Calculated properties

According to PBEsol+DMFT at 600 K with a fixed double counting, Mn3Os (#71) (double counting: fixed, kelvin: 600) has a magnetic-ion share of the DMFT DOS at the gap edge where that share is smaller (0 if gapless or if a wide band sets the gap) of 0.0 %.
According to r2SCAN+U, Rb3Cr4O12 (#146) has a mass per unit volume of 3.45 g/cm^3 and a formation energy ΔE_cp relative to the most competing phases of 63 meV/atom.
At the r2SCAN+U level, Ba2NiTaO6 (Fm-3m) shows a maximum on-site magnetic moment of 1.41 Bohr magnetons, a volume magnetization μ_0M of 0.09 T, an unsigned degree of spin polarisation at E_F of 100 % and a magnetic energy difference ΔE = E_other − E_FM (lowest-energy other order) of 5 meV per magnetic atom.
According to r2SCAN, B1 erbium arsenide has a mass per unit volume of 8.49 g/cm^3, a formation energy ΔE_cp relative to the most competing phases of -475 meV/atom and an electronic density of states at the Fermi level N(E_F) of 0.08 per eV per atom.
According to r2SCAN+U, Ba2CuV2O8 (#12) has a formation energy from the elements of -2.60 eV atom⁻¹.
According to r2SCAN+U+rVV10, rinneite K3NaFeCl6 has a mass per unit volume of 2.43 g/cm^3 and a formation energy ΔE_cp relative to the most competing phases of -8 meV/atom. As measured, K3NaFeCl6 (R-3c) has a density of 2.3 g/cm³ (rinneite).
According to r2SCAN, Ta2WC3 (P63/mmc) (no spin) has a V/N of 10.8 Å3/atom.
According to r2SCAN, SrIr2Si2 (I4/mmm) has a shear modulus G of 92 GPa and a Young's modulus E of 218 GPa.
According to r2SCAN+rVV10, Cs2Sn4Se9 (#5) has a mass per unit volume of 4.90 g/cm^3, a formation energy ΔE_cp relative to the most competing phases of 44 meV/atom and a cohesive energy of 3.32 eV atom⁻¹.
According to r2SCAN+U, MgV3O4 (#12) has a V/N of 9.9 Å3/atom.
At the r2SCAN level, ordered FeGa0.5Al1.5 (#99) shows a magnetic moment of 0.00 μ_B/atom.
At the r2SCAN+rVV10 level, MgNiBr6 (Pnn2) shows a theoretical E_gap of 0.51 eV.
At the r2SCAN level, rubidium ruthenate (#62) shows a spin polarisation of the current along its most favourable direction of 0.0 %, a largest altermagnetic splitting between spin-up and spin-down bands of 0.00 eV, an average AM spin splitting of 0.000 eV and an E(lowest non-altermagnetic order) − E(lowest altermagnetic order) of -1.9 meV per magnetic atom.
According to r2SCAN+rVV10, (H3O)KSO4 (#9) has a magnetic moment of 0.00 μ_B/atom.
At the r2SCAN level, HfTaP (Pnma) shows a mass per unit volume of 13.01 g/cm^3, a formation energy ΔE_cp relative to the most competing phases of -65 meV/atom, a cohesive energy of 6.96 eV atom⁻¹ and an electronic density of states at the Fermi level N(E_F) of 0.45 per eV per atom.
According to r2SCAN, Fe5Al4 (#139) (NM calculation) has a formation energy from the elements of 0.25 eV atom⁻¹.